Simulation summary

Calculations on the etch step (*O)SiF3 + HF(g) + H2O(g) → *OH + H2O(g) + SiF4(g) (HF breaking the last Si-O back bond, with H2O as the proton's relay; once the site has reacted with 2 HF) on α-cristobalite SiO2(101) with a surface fluorine density of 4.9 nm⁻² (supercell cross-section 1.63 nm²) with HSE06-D3(BJ)//r2SCAN+rVV10 (remark: not checked against measurements) yield an energy of co-adsorption of both molecules prior to reaction (exothermic negative) of -1.02 eV, an overall reaction energy (isolated reactants to isolated products) of -0.10 eV, an energy of reaction from infinitely separated reactants to surface-bound products prior to desorption of -0.99 eV and a total desorption energy of the two gaseous products of 0.89 eV.
Calculations on the etch step (*Ge)(*Si)(*SiH)SiF + HF(g) + H2O(g) → (*Ge)(*Si)SiF2 + *SiH2 + H2O(g) (HF breaking the Si-Si dimer bond, with H2O as the proton's relay; Ge in place of one of the site's Si neighbours) on Si(100)-(2×1):H with one H on each dimer atom (1.18 nm^2 surface supercell) with RPBE//r2SCAN+rVV10 (remark: not checked against measurements) yield an E_ads of both molecules together before reaction (negative if bound) of -0.30 eV, an overall reaction energy, separated reactants to separated products of -0.97 eV, an energy change from the separated reactants to the products as adsorbed, desorption not included of -0.90 eV and a reaction energy of the product desorption step of -0.07 eV.